With r2SCAN, we obtain for SrMg2Zn2O5 (C2/m) (remark: doubtful: the cell and its end members may not have kept one structure) an energy of mixing from SrMg4O5 and SrZn4O5 in the C2/m structure of -23.67 meV/atom.